Compound	Symmetry	Method	Remark	E_f [eV per atom]
cubic ScTiRe4	F-43m	r2SCAN+rVV10	-	-0.25
monoclinic AgAl2Se3I	Cm	DFT (LDA)	doubtful: it includes the strain energy of another functional's geometry	-0.69
hexagonal YInS2	P6_3/mmc	mBEEF	doubtful: it includes the strain energy of another functional's geometry	-1.57
LaIrCu	P-6m2	DFT (r2SCAN)	-	-0.43